Simulation summary

DFT-r2SCAN gives Cl(C) (site 1 of 2) in Ta₄AlC₃ MAX phase (16.7% Cl) a relative change in volume per atom of 8.255 %.

PET-OMAD-S (machine-learned potential) predicts that a V₅Sn(1 0 0) slab [Cmmm] (4.3 Å film) has a surface energy γ of 2.01 J/m2.

DFT-r2SCAN predicts that durangite (NaAlAsO₄F) has a formation energy from the elements of -2.49 eV/atom.

DFT-r2SCAN gives a CeCu₂Si₂(1 0 0) slab [I4/mmm] (8.1 Å film) (remark: doubtful) a DOS within ~0.2 eV of EF of 1.513 states/eV per atom.

DFT-r2SCAN predicts that neutral V(O) (site 3 of 4) in YScGe₂O₇ [C2] (33-atom cell, from the pure elements) has a formation enthalpy of 4.03 eV.

DFT-PBEsol gives Cd(Ca) in CaZnPtGe₂ [I4̄m2] (1 in 5) a ΔE_sub of 2.68 eV.

DFT-r2SCAN gives Ge substituting for P in In2GaPAs2 [P1] (1 in 6) a lattice parameter along the a axis of 5.884 Å, a b lattice parameter of 7.250 Å, a cell length c of 8.352 Å, an average nearest-neighbor distance at the 4-coordinate dopant site of 2.548 Å and a relative change in volume per atom of 0.674 %.

DFT-HSE06 predicts that neutral V(O) in K₂NiPbN₆O₁₂ [Fm3̄] (44-atom cell, from the pure elements) (remark: doubtful: it includes the strain energy of another functional's geometry) has a formation enthalpy of 2.54 eV.

rMS-RPBEl gives K(Mo) in α-MoB₂ [P6/mmm] (1 in 8) a DOS within ~0.4 eV of EF of 0.437 states/eV per atom.

DFT-r2SCAN gives neutral V(Sr) (site 1 of 2) in Sr₄MoAlO₈ [Cmmm] (28-atom cell) a DOS within ~0.4 eV of EF of 0.000 states/eV per atom and a net magnetic moment of the simulation cell (spin only) of 0.000 μB.

DFT-PBEsol predicts that the (001) surface of CsHg2GaSe4 [I222] (13.7 Å film) has a surface energy γ of 0.13 J/m2.

vdW-DF-cx predicts that Sr₂La₂MgIn₃ [R3m] (remark: doubtful: it includes the strain energy of another functional's geometry) has a formation energy from the elements of -0.39 eV/atom.